We ran WC on strontium calcium molybdenum oxide (SrCaMo₂O₈) (I-4, #82) (remark: doubtful: it includes the strain energy of another functional's geometry) and found that its mixing enthalpy with respect to I41/a CaMoO₄ and I41/a SrMoO₄ is 7.366 meV per atom.